At the PBE0-D3(BJ) level, the gas-phase reaction Pd(PMe3)3 → Pd(PMe3)2 + PMe3 shows a r(Pd-P), leaving ligand, reactant geometry of 2.289 Å, a total WMBO to the leaving ligand of 0.47, a relaxed force constant of the breaking bond of 131 N/m, a q_Bader(leaving ligand) in the reactant of 0.10 e and an electronic dissociation energy to frozen fragments of 142 kJ mol⁻¹.